DFT results

At the r²SCAN level, Mn<sub>2</sub>S<sub>3</sub> (R-3) shows a bulk modulus of 50 GPa.

At the r2SCAN + SOC level, VPt<sub>6</sub>Au (P4/mmm) shows an orbital moments (spins along c, V) of 0.070 μB and an orbital moments (spins along a, V) of 0.081 μB.

According to r²SCAN, LiScGe (P-62m) has a volume of 17.4 Å³ per atom.

At the r²SCAN level, Sc<sub>5</sub>Ru<sub>4</sub>Rh (P4/mmm) shows a shear modulus of 60.1 GPa, a Young's modulus of 159 GPa, a Poisson ratio of 0.32, a density of 7.45 g/cm³, a hydrostatic bulk modulus of 152 GPa and a universal anisotropy index of 0.52.

At the r²SCAN level, YRhO<sub>3</sub> (C2/c) shows a calculated band gap of 1.18 eV.

At the r2SCAN+rVV10 level, HgAs<sub>2</sub> (C2/m) shows an energy of formation of 0.02 eV per atom.

According to r²SCAN, Li4RuSbO6 (C2, monoclinic) has an electrons per atom (filled shells, O 2p) of 5.1 and a band centre from the valence band top (filled shells, O 2p) of -4.54 eV.

In experiments on MnPS3 (monoclinic, C2/m), the band gap is 3.0 eV. At the HSE06 level, MnPS<sub>3</sub> (R-3) shows a calculated least direct gap of 3.07 eV.